LDA predicts that CrW4Nb2Ta (R-3m) has a density of states N(E) averaged over approximately EF ± 0.2 eV of 0.546 states/eV per atom.

HSE gives PbPd6Sb (P4/mmm) a density of states N(E) averaged over approximately EF ± 0.2 eV of 0.304 states/eV per atom.